Simulation summary

At the r2SCAN on HSE06 geometries level, interstitial Si in diamond cubic Si (space group Fd-3m) (charge -1, spin 1/2, about C2v symmetry, nucleus: Si with 4 Si at 2.35 to 2.36 Å, 5.99 Å from the atom with the most spin, mean of 4 alike) (remark: probably depends on the cell's size; sensitive to the k-mesh) shows a net spin on the atom (in its Voronoi cell) of 0.002 electrons. According to HSE06, the H interstitial paired with Si-site Mg in beta-silicon nitride (charge 0, spin 1/2, about Cs symmetry, nucleus: Si with 4 N at 1.73 to 1.74 Å, 3.33 Å from the atom with the most spin, mean of 2 alike) has a net spin on the atom (in its Voronoi cell) of 0.000 electrons, a net p spin on the atom (in its PAW sphere) of -0.001 electrons and a net d spin on the atom (in its PAW sphere) of 0.001 electrons. At the DD-PBE0 on HSE06 geometries level, interstitial O in HfO2 (space group Pca21) (charge -1, spin 1/2, about C1 symmetry, nucleus: Hf with 8 O at 2.06 to 2.49 Å, 2.1 Å from the atom with the most spin) (remark: this charge is never the stable one; the electron may be partly the host's own) shows a net spin on the atom (in its Voronoi cell) of -0.012 electrons. At the DD-PBE0 on HSE06 geometries level, B on Si's site in 3C-SiC (space group F-43m) (3C polytype, charge 0, spin 1/2, about C3v symmetry, nucleus: Si with 4 C at 1.89 Å, 3.47 Å from the atom with the most spin, mean of 3 alike) shows a net spin on the atom (in its Voronoi cell) of -0.001 electrons. According to HSE06, Si-site Zn in low quartz (silica) (charge -1, spin 1/2, about C2 symmetry, nucleus: Si with 4 O at 1.58 to 1.63 Å, 1.58 Å from the atom with the most spin, mean of 2 alike) has a net spin on the atom (in its Voronoi cell) of 0.000 electrons, a net s spin on the atom (in its PAW sphere) of -0.001 electrons, a net p spin on the atom (in its PAW sphere) of -0.002 electrons and a net d spin on the atom (in its PAW sphere) of 0.002 electrons.